BaTi2P2O (space group P4/mmm)
functional: r²SCAN
largest atomic moment: 0.46 μB
magnetisation: 0.00 T
size of the spin polarisation at Fermi level: 0.0 %
lead of parallel spins over the best other order: -25 meV per magnetic atom

BaFe2As2 (space group I4/mmm)
functional: r²SCAN
largest atomic moment: 2.91 μB
magnetisation: 0.00 T
lead of parallel spins over the best other order: -279 meV per magnetic atom
lab value: ordered moment 0.87 μB (for Fe)

Sc2TcH2 (space group I4/mmm)
functional: r²SCAN
largest atomic moment: 0.57 μB
magnetisation: 0.00 T
size of the spin polarisation at Fermi level: 0.0 %
lead of parallel spins over the best other order: -11.1 meV per magnetic atom

ScZr2Zn (space group P4/mmm)
functional: r²SCAN
largest atomic moment: 0.29 μB
magnetisation: 0.00 T
size of the spin polarisation at Fermi level: 0.0 %
lead of parallel spins over the best other order: -11.1 meV per magnetic atom

TlMnSe2 (space group I-4m2)
functional: r²SCAN
largest atomic moment: 3.92 μB
magnetisation: 0.44 T
size of the spin polarisation at Fermi level: 100 %
lead of parallel spins over the best other order: 18 meV per magnetic atom

KCuO3 (space group Pm-3m)
functional: r²SCAN
largest atomic moment: 0.60 μB
magnetisation: 0.41 T
size of the spin polarisation at Fermi level: 75 %
lead of parallel spins over the best other order: 21 meV per magnetic atom

quadruple perovskite CaCu3Mn4O12
functional: r2SCAN+U
largest atomic moment: 2.58 μB
magnetisation: 0.56 T
lead of parallel spins over the best other order: -66 meV per magnetic atom

Ba2MnCd3As4 (space group P21/m)
functional: r2SCAN+rVV10
largest atomic moment: 4.13 μB
magnetisation: 0.00 T
lead of parallel spins over the best other order: -176 meV per magnetic atom

Cr2S3 (space group C2/m)
functional: r²SCAN
largest atomic moment: 2.80 μB
magnetisation: 0.00 T
lead of parallel spins over the best other order: -20.4 meV per magnetic atom
lab value: Cr2S3 (hexagonal): ordered moment 2.1 μB (for Cr, neutron diffraction)

Sr3YCu3O8 (space group I4mm)
functional: r²SCAN
largest atomic moment: 0.68 μB
magnetisation: 0.00 T
size of the spin polarisation at Fermi level: 0.0 %
lead of parallel spins over the best other order: -45 meV per magnetic atom

Ti3NiH4 (space group P4/mmm)
functional: r²SCAN
largest atomic moment: 0.34 μB
magnetisation: 0.18 T
size of the spin polarisation at Fermi level: 3 %
lead of parallel spins over the best other order: 15 meV per magnetic atom

Ta2Fe4ZnGe (space group P4/mmm)
functional: r2SCAN+rVV10
largest atomic moment: 1.94 μB
magnetisation: 0.00 T
size of the spin polarisation at Fermi level: 0.0 %
lead of parallel spins over the best other order: -18 meV per magnetic atom

TiCrH4 (space group P4/mmm)
functional: r²SCAN
largest atomic moment: 2.48 μB
magnetisation: 0.74 T
size of the spin polarisation at Fermi level: 4 %
lead of parallel spins over the best other order: 48 meV per magnetic atom

La2I (space group P-3m1)
functional: r²SCAN
remark: the magnetic order is undecided
largest atomic moment: 0.18 μB
magnetisation: 0.08 T
size of the spin polarisation at Fermi level: 79 %
lead of parallel spins over the best other order: 1 meV per magnetic atom

Y2TiAl3 (space group R-3m)
functional: r²SCAN
largest atomic moment: 0.69 μB
magnetisation: 0.00 T
size of the spin polarisation at Fermi level: 0.0 %
lead of parallel spins over the best other order: -22 meV per magnetic atom

Na3H2 (space group Pm-3m)
functional: r²SCAN
largest atomic moment: 0.04 μB
magnetisation: 0.12 T
size of the spin polarisation at Fermi level: 67 %
lead of parallel spins over the best other order: 12 meV per magnetic atom